r2SCAN run on a-In–Ga–Zn–O with cation ratio In:Ga:Zn = 2:1:2, O atom (bonded to 2 In and 2 Zn; 3.87 Å from the defect) at an O vacancy (charge +2; the missing O was bonded to 2 In, 1 Ga and 1 Zn; nearest metals Zn at 2.0 Å, Ga at 2.5 Å, In at 2.6 Å, In at 2.7 Å and Ga at 2.8 Å) (remark: such values missed their lab check; a learned potential made the glass) finished: quadrupole coupling C_Q of ¹⁷O = -2.80 MHz, field-gradient asymmetry η = 0.25